Ba2CuZn2P3 (space group P63/mmc) by r2SCAN => rms displacement of P along c at 298 K 0.091 angstrom, root-mean-square displacement of phosphorus perpendicular to the c axis at 298 K 0.084 angstrom